DFT results

AlNbO$_{4}$ in Cmmm, orthorhombic / r²SCAN / calculated VBM–CBM gap 1.85 eV
LiMgZn3Al in R3m / MACE-MPA-0 (machine-learned potential) / highest Gamma-point phonon wavenumber of the calculated cell 316.2 cm^-1 / energy of mixing ΔE$_{mix}$ (reference states: Mg$_{2}$Zn$_{3}$Al and Li$_{2}$Zn$_{3}$Al, both in space group R-3m) -21.93 meV atom⁻¹
GaBAl$_{4}$N$_{6}$ in Cm, monoclinic / r²SCAN / average high-frequency dielectric constant 4.602 / static refractive index n(0) averaged over directions 2.145
Ga$_{7}$PSb$_{6}$ in I-4m2, tetragonal / r²SCAN / lowest Γ-point phonon frequency excluding acoustic modes (imaginary reported as negative) 39.41 cm^-1
YGaH$_{6}$ in R-3m, rhombohedral, +1% (0001) biaxial strain / HSE06 / calculated VBM–CBM gap 0.00 eV
MgCuInTe$_{2}$S in Cm, monoclinic / LDA / energy of mixing ΔE$_{mix}$ (reference states: MgCuInTe$_{3}$ and MgCuInS$_{3}$, both in space group Cm) 35.40 meV atom⁻¹
YSc$_{4}$InN$_{6}$ in Pmmm, orthorhombic / r²SCAN / orientationally averaged effective hole mass (harmonic average) 0.427 m_0
AgIn$_{2}$ in P6$_{3}$/mmc, hexagonal / r²SCAN / product of resistivity and electron mean free path along the c direction 14.55 10⁻¹⁶ Ω m²
ScIn2Ga2N5 in Imm2 / r2SCAN+D3(BJ)-ATM+SOC (remark: doubtful: it includes the strain energy of another functional's geometry) / ΔE$_{f}$ -0.64 eV/atom
Ga2S2Te in I41md, +1.5% biaxial strain in the (110) plane / r2SCAN50 / calculated VBM–CBM gap 5.39 eV
Ti$_{2}$TaB$_{6}$ in P6/mmm, hexagonal / PBEsol+DMFT / maximum dynamically screened moment of a d shell in the paramagnetic state 0.071 Bohr magnetons / maximum equal-time d-shell moment 1.554 Bohr magnetons / QP mass enhancement 1.067
Ba$_{2}$SrZr$_{3}$O$_{9}$ in P3m1, trigonal / OFR2 (remark: doubtful) / orientationally averaged effective hole mass (harmonic average) 1.256 m_0
AgCuCl6 in R-3 / LDA / C33 64.18 GPa / C44 9.27 GPa / Poisson's ratio (Hill) 0.403 / isotropic aggregate V$_{P}$ 3.355 km s⁻¹ / isotropic aggregate V$_{S}$ 1.351 km s⁻¹ / θ$_{D}$ from the mean sound velocity 167.5 K
SrN6 in Fddd, at 2.5 GPa / AM05 / lowest Γ-point phonon frequency excluding acoustic modes (imaginary reported as negative) 44.60 cm^-1
CaLaPdAu in F-43m, cubic / HSE06 / compression modulus 63 GPa
HfAu$_{2}$ in P6/mmm, hexagonal, using the HfCu$_{2}$ cell parameters / PBEsol (remark: without LO-TO splitting) / maximum zone-center phonon frequency (no LO-TO splitting) 301 cm^-1
ordered Mg$_{0.25}$Cd$_{0.75}$S$_{0.75}$Se$_{0.25}$ in P3m1, trigonal, pressure: 2 GPa / LDA (remark: without LO-TO splitting) / maximum zone-center phonon frequency (no LO-TO splitting) 346 cm^-1
inverse Heusler Mn$_{2}$FeGa in F-43m, cubic, -1% (001) biaxial strain / PBEsol (remark: doubtful) / density of states within about 0.2 eV of the Fermi energy 0.969 states/eV per atom / mean magnitude of the group velocity on the Fermi surface 1.331 10⁵ m/s / spin polarization around the Fermi energy 88.22 % / maximum local spin moment 2.511 Bohr magnetons / E$_{strained}$ − E$_{unstrained}$ 0.971 meV atom⁻¹ / mean in-plane stress σ$_{∥}$ (positive = tensile) -1.476 GPa
AlVO$_{4}$ in F-43m, cubic / PBEsol+U (remark: without LO-TO splitting) / maximum zone-center phonon frequency (no LO-TO splitting) 1032 cm^-1
Ba$_{3}$Zn$_{2}$O$_{5}$ in Immm, orthorhombic / r²SCAN (remark: doubtful: two programs disagree under PBEsol) / m$_{e}$* 0.41 m_0
Ge3SiO8 in Cmmm / r²SCAN / lowest Γ-point phonon frequency excluding acoustic modes (imaginary reported as negative) 182.1 cm^-1 / isotropic average of the lattice thermal conductivity tensor at room temperature 38.32 W/(m·K) / average κ$_{L}$ at room temperature (isotopically pure) 40.12 W/(m·K)
elpasolite K$_{2}$LiAlH$_{6}$, pressure: 1.5 GPa / LDA / lowest Γ-point phonon frequency excluding acoustic modes (imaginary reported as negative) 171.2 cm^-1 / average high-frequency dielectric constant 3.862 / static refractive index n(0) averaged over directions 1.965 / n$_{e}$ − n$_{o}$ 0.000
Sr$_{2}$In in I4/mmm, tetragonal / PET-MAD-S 1.6 (machine-learned potential) / C44 14.00 GPa / Poisson's ratio (Hill) 0.193 / isotropic aggregate V$_{P}$ 2.974 km s⁻¹ / isotropic aggregate V$_{S}$ 1.834 km s⁻¹ / θ$_{D}$ from the mean sound velocity 174.5 K
Cd$_{2}$SiS$_{4}$ in I-42m, tetragonal, [100] axis strained uniaxially by +3% / r²SCAN / cell parameter along the c axis 9.509 Å / volumetric mass density 3.619 g cm⁻³ / average distance from each atom to its closest neighbor 2.250 Å / d$_{min}$(Si–first shell) 2.130 Å / first-shell Si bond distance (max.) 2.130 Å / strain averaged over the two transverse directions -1.041 %
ScRh$_{2}$Cu in P4/mmm, tetragonal / PET-OMat-S (machine-learned potential) / compression modulus 152 GPa
Ca$_{2}$ScTaO$_{6}$ in Fm-3m, cubic / PBEsol / ΔE$_{f}$ -3.15 eV/atom
Ru$_{4}$NiAl$_{5}$ in P4/mmm, tetragonal / r²SCAN / phonon-limited basal-plane resistivity at room temperature 9.314 micro-ohm cm / phonon-limited resistivity along the c axis at room temperature 18.10 micro-ohm cm / total EPC strength λ 0.341 / mean free path l$_{e}$ of conduction electrons at room temperature 8.485 nm
Ca$_{4}$BiTe$_{2}$Br in I4/mmm, tetragonal, pressure: 2 GPa / PBEsol0 / average volume per atom 29.8 Å3/atom
YLuSi$_{2}$O$_{7}$ in C2, monoclinic / PBEsol / average volume per atom 12.7 Å3/atom
B$_{2}$PAs in Pmc2$_{1}$, orthorhombic, -1.2% (001) biaxial strain / HSE06 / calculated min. direct gap 1.795 eV / E$_{strained}$ − E$_{unstrained}$ 5.168 meV atom⁻¹ / mean in-plane stress σ$_{∥}$ (positive = tensile) -5.640 GPa
Sr$_{6}$Bi$_{3}$I$_{2}$Br in C2/m, monoclinic / PET-OMat-S (machine-learned potential) / ΔE$_{f}$ -1.30 eV/atom
Li$_{4}$CdN$_{2}$ in R-3m, rhombohedral / PET-OMAD-S (machine-learned potential) / lowest Γ-point phonon frequency excluding acoustic modes (imaginary reported as negative) 162.8 cm^-1 / isotropic average of the lattice thermal conductivity tensor at room temperature 4.843 W/(m·K) / κ$_{L}$ perpendicular to c at room temperature 4.126 W/(m·K) / c-axis κ$_{lat}$ at room temperature 6.276 W/(m·K) / average κ$_{L}$ at room temperature (isotopically pure) 4.932 W/(m·K)